Calculated properties

## a-InGaZnO4 model prepared by cooling at 270 K/ps, O atom (neighbours Ga at 1.77 Å (which has 4 O), Ga at 1.86 Å (4 O), In at 2.10 Å (5 O); 3.3 Å from the defect) at an O vacancy (charge +2; the missing O was bonded to 1 In and 2 Ga; nearest metals Ga at 2.1 Å, In at 2.2 Å, Ga at 2.4 Å, Zn at 3.0 Å and Ga at 3.0 Å)
r²SCAN results
remark: such values missed their lab check; a learned potential made the glass; includes a lasting rearrangement of the glass
C_Q(¹⁷O): 5.84 MHz
electric-field-gradient (EFG) asymmetry η: 0.70